Crystal & Symmetry & System & Theory & Remark & Result \\
\hline
amorphous InGaZnO4 & - & O atom (bonded to 2 In, 1 Ga and 1 Zn; 3.54 Å from the defect) at an O vacancy holding one H (charge -1; as H on metal; the missing O was bonded to 1 In, 1 Ga and 1 Zn; nearest metals In at 1.8 Å, Zn at 1.9 Å, Ga at 2.1 Å, In at 2.7 Å and In at 3.5 Å) & r2SCAN meta-GGA & such values missed their lab check; a learned potential made the glass; it may ionize in a larger cell; metals trap two of the electrons, and in HSE06 such forms are almost never as stable as charge +1 & ¹⁷O QCC (C_Q) -2.21 MHz; quadrupolar asymmetry 0.30 \\
reaction Ti(NH2)CpCl2* → Ti(HCl)Cp(NH)Cl* on N/Ti-terminated TiN(100) & - & - & optB88-vdW//rev-vdW-DF2 & the same calculation in rev-vdW-DF2 missed its lab check; no saddle, and the path may rise further; the top lies below the separated reactants or products & E_max(proposed path) − E(adsorbed reactant) 2.37 eV \\
NH2* → NH* + H* on Si-terminated TiSi(210) (b < c < a) & - & - & rev-vdW-DF2 & - & length of the breaking N-H bond in the transition state 1.41 Å; modulus of the imaginary harmonic frequency of the transition structure on a rigid slab 1271 cm-1; net adsorbate charge at the transition state from Bader analysis -1.20 e; ZPE(TS) − ZPE(reactant state) -0.18 eV \\
beta-gallium(III) oxide & - & sodium incorporated on the gallium sublattice (Na_Ga), charge -1, spin 1/2, on the Ga site with 6 O at a mean 2.00 Å, about C1 symmetry, nucleus: Ga with 6 O at 1.94 to 2.05 Å, 2.05 Å from the atom with the most spin & HSE06 hybrid DFT & - & ⁶⁹Ga quadrupolar coupling constant CQ 18.0 MHz; η_EFG 0.85; Voronoi atomic spin population ρ -0.006 electrons; s contribution to the site's PAW-sphere spin magnetisation -0.003 electrons; PAW-sphere p spin population of the atom -0.006 electrons \\
surface reaction CH3C(C)CC(CH)CH2* + O* ⟶ CH2C(C)CC(CH)CH2* + OH* on the Ru(10-15) slab & - & - & rev-vdW-DF2 & this method missed its lab check & reaction barrier referenced to the separately adsorbed reactants 1.11 eV \\
amorphous SiOCN with 11 at.% H (Si40O40N18C10H14 model) & - & reaction Si-O + H2 → Si-H + H-O of one molecule with one Si-O bond, TS, one typical site with d(Si–O) = 1.63 Å and ∠Si–O–Si = 160° before reaction, attacked Si bound to 3 O + 1 C, leaving O to 2 Si & r²SCAN+rVV10 & the glass is a bond-switching model & net Bader charge of the silicon atom under attack 3.04 e; leaving O Bader charge -1.51 e; net atomic charge of the molecule's attacking H from Bader analysis -0.68 e; Bader charge of the transferred hydrogen 0.63 e \\
baddeleyite-type hafnia & - & nitrogen incorporated on the oxygen sublattice (N_O), at the O site with 3 Hf neighbors (average distance 2.08 Å), spin moment 0 μB in the +5 charge state and 1 μB in the +4 charge state & HSE06 hybrid DFT & it has rearranged away from the named sites; an unsure charge correction; such values missed their lab check & FWHM at 0 K of the luminescence from electron capture by a centre of charge +5 0.59 eV \\
amorphous Al2O3 with 7.2 F per nm² & - & ligand transfer F* + SiHCl(CH3)2 → H* + SiFCl(CH3)2, which hands H to a top Al atom (originally bonded to 2 O and 2 F), 1.11 nm² cell & rev-vdW-DF2//r²SCAN+rVV10 & not checked against measurements; one patch of a glass that a learned potential made; the surface is metastable, as it has a lower form & initial-state adsorption energy E_ads (negative values indicate binding) -0.78 eV; overall reaction energy, separated reactants to separated products 0.31 eV; reaction energy from the separated reactants to the adsorbed products, before desorption -0.18 eV; energy to desorb the gaseous product 0.49 eV \\
monoclinic (P21/c) ZrO2 with N on 3.12% of the anion sites and F on 3.12% of the anion sites & - & unstrained Zr32O60N2F2 supercell & HSE06 hybrid DFT & not checked against measurements & average high-frequency dielectric constant ε∞ 4.55 \\
non-polar orthorhombic (Pbcn) HfO2 with Pb on 6.25% of the cation sites and compensating vacancies on 3.12% of the O sites & - & stress-free, one quasi-random Hf30Pb2O62 cell & HSE06 on r²SCAN+rVV10 geometries & not checked against measurements & highest occupied energy level vs. that of the polar Pca2_1 polymorph, aligned on the anions -0.23 eV; ΔEC relative to the polar Pca21 phase (aligned at the anions) 0.20 eV \\
the reaction CH3CCH* → CH3CC* + H* on Al-terminated Al3Ta(110) & - & - & rev-vdW-DF2 & this method missed its lab check & energy barrier for the surface reaction from the adsorbed initial state 1.27 eV; TS energy vs. gas-phase reactant -0.41 eV \\
Ga vacancy with added 3 H near the interface of amorphous Al2O3 on amorphous InGa3Zn2O8 & - & 2.2 Å into the a-InGa3Zn2O8 from interface 1 & HSE06 hybrid DFT & one site in one model; the defect moves or rebonds away from this site; not checked against measurements & binding energy, positive = bound, referenced to 3 separate H interstitial atoms 5.5 Å into the amorphous InGa3Zn2O8, at EF = EC(a-InGa3Zn2O8) 1.39 eV \\
Au (gold) & Fm-3m, #225 & Pb_Au at the unstable stacking fault along the 1/6[11-2] slip path on (111) & r2SCAN meta-GGA & - & Bader charge on Pb at the site closest to the fault plane 0.73 e; distance between lead and its closest atom, for Pb on the site nearest the fault plane 2.94 Å; net atomic charge of Pb from Bader analysis, far from the fault 0.73 e; nearest-neighbor distance of Pb far from the fault 2.977 Å; relaxation volume at a bulk-like site far from the fault plane 10.0 Å^3 \\
fluorinated monoclinic HfO2(-111) surface at a F coverage of 18.3 nm⁻² & - & reaction Hf* + 4 F* + 2 PMe3(g) → Hf vacancy + HfF4(PMe3)2(g) at a top Hf atom (originally bonded to already come out onto the surface, 6.3 Å from its site, and has 6 F), 1.31 nm² cell of a rebuilt version of the surface & HSE06-D3(BJ)//r²SCAN+rVV10 & not checked against measurements; the surface has many rebuilt forms, and lower ones may exist; the surface is metastable, as it has a lower form & ΔE_rxn per atom removed (overall reaction) 0.91 eV \\
HfO2 in the polar orthorhombic Pca2_1 structure with Al replacing 12.5% and Ce replacing 6.25% of the cations, charge-balanced by vacancies on 3.12% of the O sites & - & stress-free, one Hf26Al4Ce2O62 SQS, monodomain, 1 = long axis, 3 = polarization direction with fluorite as the nonpolar reference & HSE06 hybrid DFT & not checked against measurements; the polar phase is strongly distorted & elastic constant C11 245 GPa; elastic constant C22 333 GPa; elastic constant C33 336 GPa; elastic constant C23 91 GPa; elastic constant C13 46 GPa; elastic constant C12 78 GPa \\
NBN_ads on rhodium (211) & - & - & optB88-vdW//rev-vdW-DF2 & the same calculation in rev-vdW-DF2 missed its lab check & ΔE_form with NH3, BH3 and H2 gases as the energy reference -1.11 eV \\
initially bare wurtzite ZnO(10-10) after substituting 2 Cl for each of 4.5 O per nm² & - & 1.34 nm² surface cell & RPBE//r²SCAN+rVV10 & a rebuilt layer, which a real surface needn't reach & vacuum potential energy step change from the unmodified surface, relative to the deep-slab potential 0.74 eV \\
gaseous RuBr2(CO)2⁻ & - & doublet, anion of: dibromodicarbonylruthenium & ωB97X-D3(BJ) & - & Hirshfeld charge of the ruthenium atom 0.23 e; per-atom Br Hirshfeld charge -0.45 e; Hirshfeld charge on each CO ligand -0.17 e; Hirshfeld ρs(Ru) 0.99; Hirshfeld spin population ρ_spin of each Br 0.00; Hirshfeld spin population ρs of each carbonyl 0.00 \\
[Sn(H2O)5]²⁺(aq) + Cl⁻(aq) ⇌ [SnCl(H2O)3]⁺(aq) + 2 H2O & - & - & r²SCAN-D4/SMD//B3LYP-D4 with no outer waters & the same calculation in ωB97M-V/SMD missed its lab check; the method's mean absolute error on like measurements is 8.8 log units & log10 K_assoc at T = 25 °C 13.5 \\
polar orthorhombic (Pca21) ZrO2 with Gd on 3.12% of the cation sites, Sc on 3.12% of the cation sites and compensating vacancies on 1.56% of the O sites & - & stress-free, one quasi-random Zr30GdScO63 cell, uniform polarization reversal with the polar and spacer layers swapping roles & r²SCAN+rVV10 & not checked against measurements & polarisation switching barrier 36.1 meV per formula unit; relative energy of the reversed state (initial state = 0, dopants not redistributed) 18.8 meV per formula unit; c-axis spontaneous polarization, half the polarization change on switching 48.7 μC/cm2 \\
decomposition of chemisorbed or physisorbed CH4 to surface-bound CH3 and H on Al/Rh-terminated RhAl(110) & - & - & harmonic transition-state theory on r²SCAN+rVV10//rev-vdW-DF2 & the same calculation in rev-vdW-DF2 missed its lab check on barriers & log10 of the rate constant of the forward reaction in s⁻¹ at 200 °C 3.8; log10 of the rate constant of the forward reaction in s⁻¹ at 300 °C 5.0; log10 of the rate constant of the forward reaction in s⁻¹ at 400 °C 5.8; log10 of the reverse rate constant in s⁻¹ at 300 °C, per site at unit coverages 6.7; log10 of the reaction probability per gas-surface collision at 300 °C -6.2 \\
Me-amd* + H2O2* → HMe-amd* + OOH* on the Ir(111) surface & - & HMe-amd: N,N'-dimethylacetamidine, Me-amd: N,N'-dimethylacetamidinate & rev-vdW-DF2 & this method missed its lab check; the top lies below the separated reactants or products & reaction barrier referenced to the separately adsorbed reactants 0.05 eV \\
HfI3 (hafnium triiodide) & P63/mcm, #193 & - & rev-vdW-DF2 & not checked against measurements; has imaginary modes & enthalpy of formation at 298 K from solid Hf and I2 gas at 1 bar (harmonic approximation) -1.148 eV atom⁻¹ \\
rutile TiO2 with 1 Sn for Ti in 8 formula units & - & (110) film at -2% biaxial strain, space group C2/m, the ideal rutile cell's axes a ≤ b & DFT (PBEsol) & not checked against measurements & lattice parameter along the a axis 4.613 Å; b 4.613 Å; c 2.914 Å; volume per formula unit 30.99 Å^3; largest deviation of α, β or γ from 90° 1.8 deg \\
scission of surface-bound CHC(C)O into surface-bound CCO and CH on Mo(110) & - & - & RPBE//rev-vdW-DF2 & - & energy barrier for the surface reaction from the adsorbed initial state 0.49 eV \\
the first transition state in the aqueous cleavage of the Si-C bond of Si(OH)3-CH2SiH3 (a cluster model of SiC or SiCO) by HF & - & 3 further explicit waters, etchant at 1 mol/L, dissociative path; at this point: H transfer & ωB97M-V/SMD//B3LYP-D4 & - & Wiberg bond index of the Si–C bond to the leaving group 0.52; q_IAO(central Si) 1.91 e; IAO charge q(C) of the leaving atom -1.13 e \\
AlAs (aluminum arsenide) & F-43m, #216 & tensile loading in the [100] direction, uniaxial stress state & r2SCAN meta-GGA & - & tensile modulus at low strain 81 GPa \\
NO adsorbed on amorphous SiO2 functionalized with Si-CH3 groups at 4.1 per nm² & - & molecular adsorbate, areal density 0.69 nm⁻² & r²SCAN+rVV10 & one small patch, and a learned potential made the glass; at best metastable, as a reacted form is lower in r2SCAN+rVV10 & substrate deformation energy E_def,sub 0.00 eV; E(adsorbate in adsorbed geometry) − E(relaxed free adsorbate) 0.00 eV; interaction energy of the deformed adsorbate and surface -0.24 eV; E_ads,nl (nonlocal dispersion part of the adsorption energy) -0.17 eV; ΔE_ZPE on adsorption 0.02 eV; highest adsorbate harmonic frequency 1943 cm-1 \\
pair of neutral Ru and W atoms in vacuum & - & lowest-lying state found, central collision (b = 0), energy in the centre-of-mass frame & scalar-relativistic PBE0 & not checked against measurements & minimum interatomic separation R_min in a collision at 300 eV 0.941 Å; minimum interatomic separation R_min in a collision at 1000 eV 0.717 Å; minimum interatomic separation R_min in a collision at 3000 eV 0.528 Å \\
4H-silicon carbide & P63mc, #186 & chromium incorporated on the silicon sublattice (Cr_Si), 4H polytype, charge -1, spin 3/2, on the quasi-cubic site of Si, about Cs symmetry, nucleus: Si with 4 C at 1.86 to 1.91 Å, 3.13 Å from the atom with the most spin & DD-PBE0 on HSE06 geometries & the isotropic part lacks core polarization & ²⁹Si isotropic hyperfine coupling constant -13.7 MHz; axial spin-dipolar term b of the ²⁹Si A-tensor (A∥ = a_iso + 2b) -0.79 MHz \\
HI* + O* → OH* + I* on TaSi2 (10-12), Si-terminated surface & - & - & rev-vdW-DF2 & not checked against measurements; the surface itself rearranges & reaction energy relative to isolated adsorbed species, without coadsorbate interactions -0.94 eV \\
gaseous V(O)Me3⁺ & - & doublet, rearranged, cation of: trimethyloxovanadium & ωB97X-D3(BJ) & - & vanadium–oxygen distance 1.530 Å; minimum interatomic separation between V and C 1.983 Å \\